3C-SiC, point defect Pt(C), electrically neutral, 1x10^20 defects/cc; HSE06 (partly with r2SCAN force constants) + T-matrix and Boltzmann transport (remark: the same calculation in r2SCAN missed its lab check; from a small supercell, whose images affect the defect strongly); mean inverse phonon lifetime at 2 THz from defect-induced force-constant changes alone: 0.14 ns⁻¹; mean inverse phonon lifetime at 3 THz from defect-induced force-constant changes alone: 0.87 ns⁻¹; mean inverse phonon lifetime at 4 THz from defect-induced force-constant changes alone: 3.7 ns⁻¹; mean inverse phonon lifetime at 6 THz from defect-induced force-constant changes alone: 53 ns⁻¹; mean inverse phonon lifetime at 8 THz from defect-induced force-constant changes alone: 160 ns⁻¹; mean inverse phonon lifetime at 12 THz from defect-induced force-constant changes alone: 99 ns⁻¹
diamond (C), point defect F(i), charge state q = 0, spin S = 1/2, defect density 1×10²⁰ cm⁻³; PBEsol (partly with r2SCAN force constants) + T-matrix and Boltzmann transport (remark: the same calculation in r2SCAN missed its lab check; leaves out scattering by the defect's spin or reorientation; from a small supercell, whose images affect the defect strongly; rough, as an atom is too loosely held to be harmonic); mean inverse phonon lifetime at 4 THz from defect-induced force-constant changes alone: 1.4 ns⁻¹; mean inverse phonon lifetime at 6 THz from defect-induced force-constant changes alone: 25 ns⁻¹; mean inverse phonon lifetime at 8 THz from defect-induced force-constant changes alone: 260 ns⁻¹; mean inverse phonon lifetime at 12 THz from defect-induced force-constant changes alone: 64 ns⁻¹; mean inverse phonon lifetime at 16 THz from defect-induced force-constant changes alone: 100 ns⁻¹; mean inverse phonon lifetime at 24 THz from defect-induced force-constant changes alone: 100 ns⁻¹